Computed values

Formula	System	Theory	Remark	Result
otherwise H-covered Si(001)-2×1	reaction SiCl3* + H* → SiCl2* + HCl(g) (elimination from an adsorbed fragment; the group's Cl leaves with the other site's H, and its Si atom bonds to that site) at the two atoms of one dimer (Ge-SiCl3 and Ge-H), 2.36 nm² cell	r2SCAN+rVV10	-	Cl-H distance at the transition state (a bond that the reaction forms) 1.36 Å; Si-Ge distance at the transition state (a bond that the reaction forms) 3.32 Å; Si-Cl distance at the transition state (a bond that the reaction breaks) 3.40 Å; Ge-H distance at the transition state (a bond that the reaction breaks) 2.17 Å; lower bound on the transition state's imaginary frequency 65 cm-1
clean Si(001)-(2×1) apart from the reaction site	reaction Cl* + H* → HCl(g) (recombinative desorption) at neighbouring atoms of two dimers in one row (Si-Cl and C-H), lateral cell area of 2.36 nm²	r2SCAN+rVV10	other bonds change too; the surface rearranged as it relaxed	Cl-H distance at the transition state (a bond that the reaction forms) 1.48 Å; C-H distance at the transition state (a bond that the reaction breaks) 1.49 Å; Si-Cl distance at the transition state (a bond that the reaction breaks) 4.61 Å; lower bound on the transition state's imaginary frequency 491 cm-1
otherwise H-covered Si(001)-2×1, strained by +1.5% in its plane	reaction Cl* + H* → HCl(g) (recombinative desorption) with one atom from each of two neighbouring top atoms that aren't dimerised (SiH-Cl and SiH-H), 2.44 nm² cell	r2SCAN+rVV10	-	Cl-H distance at the transition state (a bond that the reaction forms) 1.92 Å; Si-H distance at the transition state (a bond that the reaction breaks) 1.71 Å; Si-Cl distance at the transition state (a bond that the reaction breaks) 3.16 Å; lower bound on the transition state's imaginary frequency 612 cm-1
otherwise clean Ge(001)-2×1, strained by −3.0% in its plane	reaction Cl* + H* → HCl(g) (recombinative desorption) at the two atoms of one dimer (Ge-Cl and Ge-H), 2.41 nm² cell	r2SCAN+rVV10	-	Cl-H distance at the transition state (a bond that the reaction forms) 1.46 Å; Ge-H distance at the transition state (a bond that the reaction breaks) 1.99 Å; Ge-Cl distance at the transition state (a bond that the reaction breaks) 2.58 Å; lower bound on the transition state's imaginary frequency 229 cm-1
pseudomorphic Ge0.875Sn0.125(001)-2×1 on the Ge lattice (−1.9% strain), with co-adsorbed H on sites surrounding the reaction site	reaction Cl* + H* → HCl(g) (recombinative desorption) at neighbouring atoms of two dimers in one row (Ge-Cl and Ge-H), lateral cell area of 2.56 nm²	r2SCAN+rVV10	one random arrangement of the alloy; the saddle may be that of another motion	Cl-H distance at the transition state (a bond that the reaction forms) 1.33 Å; Ge-H distance at the transition state (a bond that the reaction breaks) 2.23 Å; Ge-Cl distance at the transition state (a bond that the reaction breaks) 5.66 Å; lower bound on the transition state's imaginary frequency 18 cm-1
clean Cu(100) surface	etch step HCl(g) → Cl (on 4 Cu) + H (on 2 Cu) (HCl breaking its H-Cl bond), A = 1.01 nm² per surface cell	r2SCAN+rVV10	-	Cl-H distance at the transition state (a bond that the reaction breaks) 1.46 Å; lower bound on the transition state's imaginary frequency 229 cm-1
Si(001)-2×1 with H background coverage around the reaction site and one Sb surface atom at the nearest like site not bonded to that site	reaction Cl* + H* → HCl(g) (recombinative desorption) at neighbouring atoms of two dimers in one row (Si-Cl and Si-H), H-free Sb, 2.36 nm² cell	r2SCAN+rVV10	-	Cl-H distance at the transition state (a bond that the reaction forms) 1.34 Å; Si-H distance at the transition state (a bond that the reaction breaks) 2.22 Å; Si-Cl distance at the transition state (a bond that the reaction breaks) 3.38 Å; lower bound on the transition state's imaginary frequency 124 cm-1
otherwise hydrogen-passivated Si(001)(2×1) with one gallium atom incorporated as the first atom's intradimer neighbour	reaction Cl* + H* → HCl(g) (recombinative desorption) at neighbouring atoms of two dimers in one row (Si-Cl and Si-H), H-free Ga, 2.36 nm² cell	r2SCAN+rVV10	-	Cl-H distance at the transition state (a bond that the reaction forms) 1.37 Å; Si-H distance at the transition state (a bond that the reaction breaks) 2.16 Å; Si-Cl distance at the transition state (a bond that the reaction breaks) 3.24 Å; lower bound on the transition state's imaginary frequency 149 cm-1
bare C54-TiSi2(001)	etch step HCl(g) → Cl (on 1 Ti) + H (on 1 Si and 1 Ti) (HCl breaking its H-Cl bond), 1.57 nm² cell	r2SCAN+rVV10	the surface is metastable, as it has a lower form	Cl-H distance at the transition state (a bond that the reaction breaks) 1.30 Å; lower bound on the transition state's imaginary frequency 145 cm-1
otherwise H-covered Si(001)-2×1, with one As atom in the nearest like top site that isn't bonded to the site	reaction Cl* + H* → HCl(g) (recombinative desorption) at neighbouring atoms of two dimers in one row (Si-Cl and Si-H), no H on As, 2.36 nm² cell	r2SCAN+rVV10	-	Cl-H distance at the transition state (a bond that the reaction forms) 1.35 Å; Si-H distance at the transition state (a bond that the reaction breaks) 2.20 Å; Si-Cl distance at the transition state (a bond that the reaction breaks) 3.33 Å; lower bound on the transition state's imaginary frequency 137 cm-1
otherwise clean Si(001)-2×1 with one Sn atom in the nearest like top site not bonded to the site	reaction Cl* + H* → HCl(g) (recombinative desorption) at neighbouring atoms of two dimers in one row (Si-Cl and Si-H), lateral cell area of 2.36 nm²	r2SCAN+rVV10	the saddle may be that of another motion	Cl-H distance at the transition state (a bond that the reaction forms) 1.29 Å; Si-H distance at the transition state (a bond that the reaction breaks) 3.63 Å; Si-Cl distance at the transition state (a bond that the reaction breaks) 2.78 Å; lower bound on the transition state's imaginary frequency 226 cm-1
otherwise clean Si0.25Ge0.75(001)-2×1	reaction Cl* + H* → HCl(g) (recombinative desorption) at neighbouring atoms of two dimers in one row (Si-Cl and Si-H), lateral cell area of 2.51 nm²	r2SCAN+rVV10	one random arrangement of the alloy; the saddle may be that of another motion	Cl-H distance at the transition state (a bond that the reaction forms) 1.29 Å; Si-H distance at the transition state (a bond that the reaction breaks) 3.77 Å; Si-Cl distance at the transition state (a bond that the reaction breaks) 2.76 Å; lower bound on the transition state's imaginary frequency 201 cm-1